DFT-r2SCAN gives Si-for-Co substitution at the B20 CoSi(001)‖Ru(0001) coincidence interface (0.96 nm² per antisite atom, 5:15 coincidence of surface unit cells, 11.6° in-plane rotation, strain in Ru of 2.5% and -1.4%) (remark: not checked against measurements; an idealized interface, with no sites tried inside the Ru; r2SCAN probably overstates its magnetism; the host has moments that may be an artifact; the interface was relaxed in a higher electronic state; the conductor would break within itself first) a free-surface segregation energy from a substitutional site in bulk CoSi (negative if bound) (antisite atom on the CoSi fracture surface) of -2.15 eV.

DFT-r2SCAN predicts that Si in place of Co at the B20 CoSi(001) ∥ O-terminated α-quartz SiO2(0001) coincidence interface (1 antisite/1.54 nm², 8:7 surface-cell match, twist angle 0°, strain in SiO2 of 2.9% and 1.8%) (remark: not checked against measurements; an idealized interface, with no sites tried inside the SiO2; the partner has distorted; r2SCAN probably overstates its magnetism; the host has moments that may be an artifact; the interface was relaxed in a higher electronic state; the conductor would break within itself first; the fracture surfaces are metastable; the bare oxygen-rich face may have a lower form) has a free-surface segregation energy from a substitutional site in bulk CoSi (negative if bound) (antisite atom on the CoSi fracture surface) of -3.43 eV.